DFT results

Li₂TiF₆ [P4₂/mnm], oxygen at the fluorine position (O_F) (site 1 of 2), O doping level: 4.17%
functional: r2SCAN meta-GGA
net μ_spin per cell: 1 μ_B
highest spin moment of any atom: 0.747 μ_B

Hf₃TiS₈ [R3̄m], two-dimensional (2D) nanosheet, 2 layers thick
functional: r²SCAN+SOC
EA: 5.57 eV